Simulation summary

We ran a hydrogen-like model (on r2SCAN+rVV10's band mass) on the Na_Cd defect in Cd3ZnTe4 (space group No. 121) (remark: a hydrogen-like estimate) and found that its distance of the deepest charge transition level from the closer band edge is 0.06 eV and its dopant acceptor ionization energy E_A − E_V is 0.06 eV.